DFT results

formula; case; method; remark; result
O_i point defect near the interface of a-HfO2 on a-In2O3; d = 2.4 Å from interface 1 (a-HfO2 side), Hf_1O_2 neighbour shell at q = +2, Hf_2In_2 at q = -2; DFT-HSE06; "one site in one model; the defect moves or rebonds away from this site"; "M_tot (spin) for charge state -1 1 μ_B; distance from the O atom to its nearest bonded neighbor, Hf, in the -1 charge state 2.099 Å; Q(O) from IAO analysis, charge state -1 -0.80 e; maximum on-site spin moment from Hirshfeld partitioning, on O, charge state -1 0.51 μ_B"
an S vacancy with added H near the interface of amorphous Al2O3 on monolayer MoS2; 1.5 Å into the monolayer MoS2 from interface 1; HSE06+D3(BJ); one site in one model; "M_tot (spin) for charge state -1 2 μ_B; distance from the H atom to its nearest bonded neighbor, Mo, in the -1 charge state 2.030 Å; Q(H) from IAO analysis, charge state -1 -0.20 e; maximum on-site spin moment from Hirshfeld partitioning, on Mo, charge state -1 0.66 μ_B"
interstitial In near the interface of amorphous HfO2 on amorphous In3GaZn2O8; 0.5 Å into the amorphous HfO2 from interface 1, bonded to 5 O at charge +3, bonded to 5 O + 1 Zn at charge +1; DFT-HSE06; "one site in one model; the defect moves or rebonds away from this site"; "M_tot (spin) for charge state +3 0.00 μ_B; distance from the In atom to its nearest bonded neighbor, O, in the +3 charge state 2.042 Å; Q(In) from IAO analysis, charge state +3 1.14 e"
interstitial C near the SiO2/4H-SiC interfaces on both polar faces (model 3); 0.6 Å into amorphous SiO2 from interface 2, C face (000-1) of 4H-SiC against SiO2, bonded to 1 C + 1 O at charge +2 and to 1 C + 1 H + 1 O + 1 Si at charge -2; DFT-HSE06; one site in one model; "M_tot (spin) for charge state +1 1 μ_B; distance from the C atom to its nearest bonded neighbor, O, in the +1 charge state 1.181 Å; Q(C) from IAO analysis, charge state +1 0.23 e; maximum on-site spin moment from Hirshfeld partitioning, on O, charge state +1 0.31 μ_B"